WGeSi in No. 8, uniaxial strain ∥ [001]: -1.6% / DFT-PBEsol / electronic DOS in a window of about ±0.4 eV centered on the Fermi energy 0.193 states/eV per atom / energy difference ΔE with respect to the unstrained lattice 4.690 meV/atom / axial stress under uniaxial loading (tensile positive) -6.620 GPa
AuLuSSe in No. 160 / DFT-PBE / formation energy per atom -1.00 eV/atom
Sr4Y2Ni2O9 in Fmmm / PBE+U / largest on-site spin moment 1.620 Bohr magnetons
HfZrTi₂O₈ in No. 44 / DFT-PBEsol / hole effective mass mh* harmonically averaged over directions 2.142 m_0